compound & space group & system & method & true tensile stress (at 13.8% tensile strain) [GPa] & true tensile stress (at 15% tensile strain) [GPa] \\
\hline
Ru (ruthenium) & P6$_{3}$/mmc, no. 194 & under a constant hydrostatic pressure of 8 GPa, in tension along [2-1-10], other stresses relaxed, stress and strain counted from the hydrostatic state & r²SCAN & 33.2 & 31.3 \\